Computed values

When an O atom (bonded to 2 In, 1 Ga and 1 Zn; 3.13 Å from the defect) at an O vacancy (charge +2; the missing O was bonded to 2 In and 1 Zn; nearest metals In at 2.2 Å, Zn at 2.3 Å, In at 2.4 Å, Ga at 3.2 Å and In at 3.5 Å) in low-density a-InGaZnO4 (ρ = 4.75 g/cm³) is calculated with DFT-r2SCAN (remark: not checked against measurements; a learned potential made the glass; includes a lasting rearrangement of the glass; without the cell's charged background, about 0.2 eV higher per unit of positive charge; with the core hole its sign may differ), the initial-state O 1s binding-energy shift (relative to its element's mean in the defect-free film) is 0.08 eV and the initial-state O 1s binding-energy shift (relative to the same atom without the defect) is 0.19 eV.